First-principles data

ClF3 on an initially clean (110) surface of GaAs, coverage 0.74 per nm², reacted: split into Cl (on As), F (on As) and 2 × F (on Ga), 3 Cl-F bonds opened by r²SCAN+rVV10 → non-local van der Waals contribution to the adsorption energy -0.12 eV
hexafluorobutadiene adsorbed on hydroxylated bixbyite In2O3(111), with 3.4 bridging OH per nm², non-dissociative adsorption, θ = 0.56 nm⁻² by r²SCAN+rVV10 (remark: electrons probably enter the slab's conduction band, so it's sensitive to the cell and method; a lower structure may have been missed; a bond of the surface opens) → non-local van der Waals contribution to the adsorption energy -0.63 eV
dicobalt hexacarbonyl tert-butylacetylene adsorbed on fluorinated rutile SnO2(110), with 4.7 terminal F and 4.7 bridging F per nm², non-dissociative adsorption, θ = 0.78 nm⁻² by r²SCAN+rVV10 (remark: the gap nearly closes, so it's sensitive to the cell and method) → non-local van der Waals contribution to the adsorption energy -0.70 eV